Calculated properties

- wurtzite AlN in P63mc, Mo on Al's site, charge 0, spin 1/2, about Cs symmetry, nucleus: Al with 4 N at 1.87 to 1.91 Å, 2.84 Å from the atom with the most spin, mean of 2 alike: DFT-HSE06 (remark: the ground state is unsure; the isotropic part lacks core polarization) principal ²⁷Al hyperfine value (smallest in size) 16.6 MHz, principal ²⁷Al hyperfine value (middle in size) 17.9 MHz, principal ²⁷Al hyperfine value (largest in size) 19.7 MHz
- alpha-Al2O3 in R-3c, Cl on O's site next to Y on Al's site, charge 0, spin 1/2, about C1 symmetry, nucleus: Al with 6 O at 1.83 to 2.02 Å, 2.89 Å from the atom with the most spin: DFT-HSE06 (remark: this charge is never the stable one; the isotropic part lacks core polarization) principal ²⁷Al hyperfine value (smallest in size) 18.8 MHz, principal ²⁷Al hyperfine value (middle in size) 19.4 MHz, principal ²⁷Al hyperfine value (largest in size) 20.3 MHz